1. HfSnO4 (Cmmm), (100) slab, 10.2 Å thick layer: CHGNet 0.3.0 (machine-learned potential) surface energy 0.88 J/m²
2. MnCoPtNi (Pmm2), (110) slab, 8.5 Å thick layer: DFT-PBEsol surface energy 2.05 J/m²
3. TiAu3 (I4/mmm), (100) slab, 6.4 Å thick layer: EAM (force field) surface energy 1.06 J/m²
4. B2NAs (C2/m), (010) surface, 6.5 Å film: DFT-PBE surface energy 0.35 J/m²
5. InGa2P2As (Imm2), (100) slab, 4.0 Å thick layer: DFT-PBE surface energy 0.46 J/m²
6. TiNbSi4 (Amm2), (010) slab, 3.5 Å thick layer: MACE-MPA-0 (machine-learned potential) surface energy 1.96 J/m²
7. AlB3N4 (P3m1), (11-20) slab, 5.4 Å thick layer: PET-OMAD-S (machine-learned potential) surface energy 0.53 J/m²
8. IrPtCoAl3 (P4mm), (110) slab, 6.1 Å thick layer: DFT-PBE (remark: doubtful: it includes the strain energy of another functional's geometry) surface energy 1.90 J/m²
9. Fe (elemental iron) (Fm-3m), (111) slab, 3.9 Å thick layer: DFT-PBEsol surface energy 2.91 J/m² [experiment: Fe (δ, Im-3m): mean surface energy = 2.22 J/m² (high temperature, printed temperature unit doubtful)]
10. PtNiAl3 (P3m1), (11-20) surface, 6.2 Å film: DFT (LDA) (remark: doubtful: it includes the strain energy of another functional's geometry) surface energy 1.76 J/m²
11. CdZnSSe (Pmc21), (010) surface, 21.1 Å film: DFT-PBEsol surface energy 0.39 J/m²
12. PtNiAl2 (I4/mmm), (100) slab, 10.4 Å thick layer: SevenNet-0 (machine-learned potential) surface energy 1.01 J/m²
13. Ti3Nb3Bi2 (R32), (10-10) slab, 4.3 Å thick layer: DFT-r2SCAN (remark: doubtful: it includes the strain energy of another functional's geometry) surface energy 1.39 J/m²
14. Ga2AlN3 (P3m1), (11-20) slab, 9.5 Å thick layer: DFT (LDA) (remark: doubtful: it includes the strain energy of another functional's geometry) surface energy 2.37 J/m²
15. hcp palladium (P6_3/mmc), (0001) slab, 4.6 Å thick layer: PET-OMat-S (machine-learned potential) surface energy 1.24 J/m² [experiment: Pd (fcc, Fm-3m): mean surface energy = 2.1 J/m²]
16. altaite (lead monotelluride), (110) slab, 18.2 Å thick layer: DFT-PBEsol surface energy 0.36 J/m²
17. ThSiO4 (I41/amd), (110) surface, 5.0 Å film: SevenNet-0 (machine-learned potential) surface energy 1.08 J/m²
18. ZrGeO4 (I41/a), (001) surface, 10.5 Å film: DFT-PBEsol surface energy 1.09 J/m²
19. L12 Fe3Ge, (111) slab, 8.4 Å thick layer: DFT (LDA) (remark: doubtful: it includes the strain energy of another functional's geometry) surface energy 2.06 J/m²
20. monoclinic digallium trisulfide (Cc), (010) slab, 12.6 Å thick layer: DFT (LDA) surface energy 0.62 J/m²
21. Mg3Zn2O5 (C2/m), (100) slab, 12.9 Å thick layer: SevenNet-0 (machine-learned potential) surface energy 2.25 J/m²
22. Ti2CoCu (P2_1/m), (010) slab, 6.0 Å thick layer: DFT-PBEsol (remark: doubtful: it includes the strain energy of another functional's geometry) surface energy 2.14 J/m²
23. NbNiAl2 (I-4m2), (100) slab, 5.7 Å thick layer: DFT-PBE surface energy 1.89 J/m²
24. TaNbP2 (P-6m2), (11-20) slab, 4.9 Å thick layer: PET-OMAD-S (machine-learned potential) surface energy 2.36 J/m²
25. Ru2SnSeS2 (Pc), (010) surface, 18.1 Å film: DFT (LDA) (remark: doubtful: it includes the strain energy of another functional's geometry) surface energy 1.35 J/m²
26. NiCuIn (P3m1), (11-20) surface, 6.5 Å film: DFT (LDA) (remark: doubtful: it includes the strain energy of another functional's geometry) surface energy 1.44 J/m²
27. monoclinic GaAlO3, (110) slab, 11.6 Å thick layer: PET-OMAD-S (machine-learned potential) surface energy 2.09 J/m²
28. Cs5RbCl6 (P-3m1), (10-10) slab, 12.6 Å thick layer: MACE-MPA-0 (machine-learned potential) surface energy 0.35 J/m²
29. PbCrO4 (Cmmm), (010) surface, 6.7 Å film: PET-OMat-S (machine-learned potential) surface energy 0.41 J/m²
30. Ba2MnO3 (C2/c), (001) slab, 6.3 Å thick layer: rigid-ion Morse (force field) (remark: not the ground state) surface energy 0.89 J/m²
31. Ta2AsP (Imm2), (010) slab, 5.1 Å thick layer: DFT-PBEsol surface energy 2.91 J/m²
32. PtCu5 (P-3m1), (10-10) slab, 9.1 Å thick layer: MEAM (force field) surface energy 1.40 J/m²